At the r²SCAN level, diffusion of C-site O via C vacancies in B1 TaC (path: the lowest for long-range travel) (remark: not checked against measurements) shows a diffusion energy barrier of 3.17 eV, an activation volume for migration (positive when the barrier increases with pressure) of 5.7 Å³, a lowest slope of migration energy vs. tensile biaxial strain in the (001) plane among hop orientations of -257 meV/%, a strain derivative of the migration barrier for biaxial strain in the (001) plane (tensile positive), maximum over orientations of -127 meV/%, a lowest (signed) strain coefficient of the migration energy among orientations, under uniaxial tension along [100] of -144 meV/% and a largest (most positive) strain coefficient of the migration energy among orientations, under uniaxial tension along [100] of -34 meV/%.